Simulation summary

Formula, Space group, System, Theory, ΔE (1st peak − 1st inflection point) [eV]
NH4Br, P-43m, "element: N, hole: whole", DFT-r2SCAN, 0.5
SnB2O3F2, P31m, "element: B, hole: whole", DFT-r2SCAN, 2.9